OFR2 gives the tetragonal AuAgIn(110) surface (space group I4mm, tetragonal) (thickness t = 9.0 Å) an electron work function of 4.23 eV. DFT (r2SCAN) gives a (110) film of MgPtIn (about 11 Å thick, with Ga for the outermost In) an electron work function of 3.87 eV.